Simulation summary

crystal & symmetry & method & result \\
\hline
Cd3InGaSnO8 & Cm & LDA & Ga–neighbour distance averaged over the 5 closest atoms 1.920 Å; In–neighbour distance averaged over the 5 closest atoms 2.098 Å \\
scandium indium gallium nitride Sc2InGa2N5 & Cm & PBE & Ga–neighbour distance averaged over the 5 closest atoms 2.150 Å \\
GaAlSc2Mg2O8 & Pm & LDA & Ga–neighbour distance averaged over the 5 closest atoms 1.909 Å; Al–neighbour distance averaged over the 5 closest atoms 1.849 Å \\